Computed values

TlHoTe2 (R-3m) | r2SCAN+rVV10 | F_vib(50 K): 13 meV atom⁻¹ | F_vib(100 K): 3 meV atom⁻¹ | F_vib(200 K): -32 meV atom⁻¹ | F_vib(298 K): -79 meV atom⁻¹ | F_vib(600 K): -269 meV atom⁻¹ | F_vib(1000 K): -580 meV atom⁻¹
BeIn₂Se₄ (I4̄2m) | r2SCAN+rVV10 | F_vib(50 K): 33 meV atom⁻¹ | F_vib(100 K): 28 meV atom⁻¹ | F_vib(200 K): 7 meV atom⁻¹ | F_vib(298 K): -24 meV atom⁻¹ | F_vib(600 K): -163 meV atom⁻¹ | F_vib(1000 K): -406 meV atom⁻¹
InGaAlSb₃ (Imm2) | r2SCAN+rVV10 | F_vib(50 K): 27 meV atom⁻¹ | F_vib(100 K): 22 meV atom⁻¹ | F_vib(200 K): -1 meV atom⁻¹ | F_vib(298 K): -36 meV atom⁻¹ | F_vib(600 K): -184 meV atom⁻¹ | F_vib(1000 K): -440 meV atom⁻¹
Co₄SnSe₈ (F4̄3m) | r²SCAN | F_vib(50 K): 34 meV atom⁻¹ | F_vib(100 K): 31 meV atom⁻¹ | F_vib(200 K): 14 meV atom⁻¹ | F_vib(298 K): -14 meV atom⁻¹ | F_vib(600 K): -141 meV atom⁻¹ | F_vib(1000 K): -368 meV atom⁻¹
MgW2O6 (Pmn21) | r2SCAN+U | F_vib(50 K): 69 meV atom⁻¹ | F_vib(100 K): 67 meV atom⁻¹ | F_vib(200 K): 59 meV atom⁻¹ | F_vib(298 K): 44 meV atom⁻¹ | F_vib(600 K): -39 meV atom⁻¹ | F_vib(1000 K): -204 meV atom⁻¹
AgRh₂F₁₂ (P1̄) | r2SCAN+rVV10 | F_vib(50 K): 55 meV atom⁻¹ | F_vib(100 K): 51 meV atom⁻¹ | F_vib(200 K): 37 meV atom⁻¹ | F_vib(298 K): 14 meV atom⁻¹ | F_vib(600 K): -94 meV atom⁻¹ | F_vib(1000 K): -293 meV atom⁻¹
L12 Fe₃Ga (Pm3̄m) | r²SCAN | F_vib(50 K): 38 meV atom⁻¹ | F_vib(100 K): 36 meV atom⁻¹ | F_vib(200 K): 22 meV atom⁻¹ | F_vib(298 K): -1 meV atom⁻¹ | F_vib(600 K): -116 meV atom⁻¹ | F_vib(1000 K): -328 meV atom⁻¹
PbGe(PO₄)₂ (C2/c) | r²SCAN | F_vib(50 K): 90 meV atom⁻¹ | F_vib(100 K): 88 meV atom⁻¹ | F_vib(200 K): 80 meV atom⁻¹ | F_vib(298 K): 65 meV atom⁻¹ | F_vib(600 K): -12 meV atom⁻¹ | F_vib(1000 K): -166 meV atom⁻¹